{"compound": "zirconium trisulfide (ZrS3)", "space_group": "P21/m, #11", "system": "(001) surface, terminated by 2 S, with Zr beneath, from the bulk band edges", "method": "HSE06", "valence band maximum below the vacuum level [eV]": 6.61}
{"compound": "ordered SnSe1.5S0.5", "space_group": "P-1, #2", "system": "(10-1) surface, terminated by Se (out of Sn2Se3), with S, Sn2Se2 (out of Sn2Se3) and Sn2Se3 beneath, from the bulk band edges", "method": "HSE06", "valence band maximum below the vacuum level [eV]": 6.93}
{"compound": "MgCd3Se4", "space_group": "P-43m", "system": "(110) surface, ending in Cd2Se2 over MgCdSe2, from the bulk band edges", "method": "HSE06", "valence band maximum below the vacuum level [eV]": 6.53}
{"compound": "Ag2GeTe2S", "space_group": "Cmc21", "system": "(100) surface, ending in Te over Ag, from the bulk band edges", "method": "r²SCAN+rVV10", "valence band maximum below the vacuum level [eV]": 4.99}
{"compound": "sodium triniobate (NaNb3O8)", "space_group": "Ibam, #72", "system": "(011) surface, O-terminated, with O beneath, from the bulk band edges", "method": "r²SCAN", "valence band maximum below the vacuum level [eV]": 8.30}
{"compound": "Cu2Ga2Te3S", "space_group": "C2", "system": "(11-1) surface, ending in CuGaTeS over GaTe, from the bulk band edges", "method": "HSE06", "valence band maximum below the vacuum level [eV]": 5.37}
{"compound": "cubic hafnium dioxide", "space_group": "Fm-3m, #225", "system": "(211) surface, terminated by O (out of HfO2), with HfO (out of HfO2) and HfO2 beneath, from the bulk band edges", "method": "HSE06", "valence band maximum below the vacuum level [eV]": 8.35}
{"compound": "HfMgY2O6", "space_group": "P21/c, #14", "system": "(10-1) surface, terminated by 2 O, with O beneath, from the bulk band edges", "method": "r²SCAN", "valence band maximum below the vacuum level [eV]": 6.31}
{"compound": "potassium tetrachlorocobaltate(II) (K2CoCl4)", "space_group": "P21/c, #14", "system": "(100) surface, K-terminated, with Cl beneath, from the bulk band edges", "method": "HSE06", "valence band maximum below the vacuum level [eV]": 6.57}
{"compound": "MoCu3La4O12", "space_group": "P21/m, #11", "system": "(001) surface, O-terminated, with La2MoO5 beneath, from the bulk band edges", "method": "r²SCAN", "valence band maximum below the vacuum level [eV]": 5.42}
{"compound": "zinc-blende aluminium phosphide", "space_group": "F-43m, #216", "system": "(110) surface, AlP-terminated, with AlP beneath, from the bulk band edges", "method": "HSE06", "valence band maximum below the vacuum level [eV]": 6.19}
{"compound": "TiLa2CaO6", "space_group": "P21/c, #14", "system": "(010) surface, O-terminated, with O and LaO beneath, from the bulk band edges", "method": "HSE06", "valence band maximum below the vacuum level [eV]": 6.75}
{"compound": "Y2Mo4O15", "space_group": "P21/c", "system": "(010) surface, ending in O over O, O, Mo, O and O, from the bulk band edges", "method": "r²SCAN", "valence band maximum below the vacuum level [eV]": 8.98}
{"compound": "Ga4MgO7", "space_group": "C2/c, #15", "system": "(40-1) surface, Ga4MgO7-terminated, with Ga4MgO7 beneath, from the bulk band edges", "method": "HSE06", "valence band maximum below the vacuum level [eV]": 8.62}
{"compound": "Ga2Se5", "space_group": "C2/m, #12", "system": "(10-1) surface, terminated by half a layer of Se, with Se and Se beneath, from the bulk band edges", "method": "r²SCAN+rVV10", "valence band maximum below the vacuum level [eV]": 5.46}
{"compound": "Ba3O2S", "space_group": "P-3m1, #164", "system": "(10-11) surface, terminated by half a layer of S, with Ba beneath, from the bulk band edges", "method": "HSE06", "valence band maximum below the vacuum level [eV]": 4.74}
{"compound": "ordered Mg0.5Hg0.5S", "space_group": "Cm, #8", "system": "(10-1) surface, S-terminated, with MgHgS beneath, from the bulk band edges", "method": "r²SCAN", "valence band maximum below the vacuum level [eV]": 6.35}
{"compound": "beta-platinum(IV) oxide", "system": "(100) surface, O-terminated, with Pt beneath, from the bulk band edges", "method": "HSE06", "valence band maximum below the vacuum level [eV]": 8.67}
{"compound": "SrGaH5", "space_group": "Pnma", "system": "(100) surface, ending in 3 H over Ga, 2 H, Sr, Sr, 2 H, Ga, H, 2 H and 3 H, from the bulk band edges", "method": "r²SCAN", "valence band maximum below the vacuum level [eV]": 6.10}
{"compound": "Ti6Ba2O13", "space_group": "C2/m, #12", "system": "(001) surface, terminated by Ba (out of BaTi), with O beneath, from the bulk band edges", "method": "HSE06", "valence band maximum below the vacuum level [eV]": 2.58}
{"compound": "ZnO", "space_group": "P63mc", "system": "(10-10) surface, ending in Zn3O3 over Zn3O3, from the bulk band edges", "method": "HSE06", "valence band maximum below the vacuum level [eV]": 6.97, "measured": "ZnO (zincite, P63mc): ionisation energy 7.8 eV (film, nanostructure, nanocrystalline coating, surface not cleaned in vacuum, XPS valence band edge)"}
{"compound": "CuHo3SiS7", "space_group": "P63, #173", "system": "(11-20) surface, terminated by Ho (out of HoS), with Ho, S (out of HoS) and S beneath, from the bulk band edges", "method": "r²SCAN", "remark": "4f levels left out", "valence band maximum below the vacuum level [eV]": 4.32}
{"compound": "Sc4O4S3", "space_group": "Amm2", "system": "(100) surface, ending in half a plane of ScOS over ScO, from the bulk band edges", "method": "r²SCAN", "valence band maximum below the vacuum level [eV]": 5.17}
{"compound": "ordered Ga0.25Al0.75N", "space_group": "Pmn21, #31", "system": "(010) surface, GaAlN2-terminated, with Al2N2 beneath, from the bulk band edges", "method": "r²SCAN", "valence band maximum below the vacuum level [eV]": 6.23}